Computed values

c-In2O3, hydrogen–vacancy defect pair (H_i–V_In), charge -1, spin 1/2, on the In site with 6 O at a mean 2.19 Å, about C1 symmetry, nucleus: In with 6 O at 2.13 to 2.25 Å, 2.25 Å from the atom with the most spin; r²SCAN on HSE06 geometries (remark: this charge is never the stable one); ¹¹⁵In nuclear quadrupole coupling constant 148 MHz; Voronoi atomic spin population ρ -0.006 electrons
InGaZnO4 in P2/m, substitutional silver impurity at the gallium site (AgGa), Ga and Zn ordered in rows, charge -1, spin 1/2, about Cs symmetry, nucleus: In with 6 O at 2.16 to 2.23 Å, 3.68 Å from the atom with the most spin; DD-PBE0 on HSE06 geometries; ¹¹⁵In nuclear quadrupole coupling constant 190 MHz; Voronoi atomic spin population ρ 0.000 electrons